First-principles data

[r2SCAN+rVV10] Co(CO)₃(NO) adsorbed at the bare (110) facet of RuAl, not dissociated, surface concentration 1.00E14 cm-2 (remark: at best metastable, as a reacted form is lower in r2SCAN+rVV10): shortest Co-Ru bond length between adsorbate and surface = 2.57 Å, shortest Co-Al bond length between adsorbate and surface = 2.45 Å, shortest C-Al bond length between adsorbate and surface = 2.25 Å, shortest O-Ru bond length between adsorbate and surface = 2.13 Å, shortest C-Ru bond length between adsorbate and surface = 2.07 Å, shortest N-Ru bond length between adsorbate and surface = 1.98 Å